DFT results

r2SCAN+rVV10 gives Ba3PoSe2 (space group P-3m1) a formation energy of -2.20 eV per atom. DFT-r2SCAN gives RhPtLi4O6 (space group C2) a formation energy of -1.53 eV per atom. r2SCAN+rVV10 predicts that SrBa4Cl10 (space group I4/m) has a formation energy of -2.99 eV per atom. r2SCAN+U predicts that Na3UO4 (space group P2/c) has a formation energy of -2.64 eV per atom. In experiments on Na3UO4 (phase not stated), the formation enthalpy is -2.6236 eV/atom (298 K). DFT-r2SCAN predicts that Ni6Ge2B (space group P-62m) has a formation energy of -0.28 eV per atom. DFT-r2SCAN gives Na6H5Cl (space group C2/m) a formation energy of -0.56 eV per atom. r2SCAN+rVV10 gives AuBaSbTe3 (space group P2_1/m) a formation energy of -0.72 eV per atom. r2SCAN+rVV10 predicts that BiLa2Cs3Se6 (space group C2/m) has a formation energy of -1.70 eV per atom.